Within r²SCAN, the (112̄0) Al₂Cr₃N₆ surface in P6₃22 is found to have a surface energy of 2.6 J/m2.
The (100) surface of RbBaScMoO6 in F-43m was studied in r²SCAN, where its surface energy equals 1.0 J/m2.
the (001) Ga₂Mg₄N surface in I4₁/amd was studied in r²SCAN, where its surface energy equals 1.0 J/m2.
Within r²SCAN, the (101̄4) corundum-type Mg₄Nb₂O₉ surface is found to have a surface energy of 1.3 J/m2.
the (100) Ga₂Ge₂O₇ surface in C2/c was studied in r²SCAN, where its surface energy equals 1.0 J/m2.
Within r2SCAN+U, the (120) wolframite NiO₄W surface is found to have a surface energy of 1.0 J/m2.
Within r²SCAN, the (011̄3) Ge₂La₃O₁₈Sc₃SiSr₃ surface in P3 is found to have a surface energy of 1.2 J/m2.
The (10-1) surface of Na7Mg8CdOF23 in Pm was studied in r2SCAN+rVV10, where its surface energy equals 0.8 J/m2.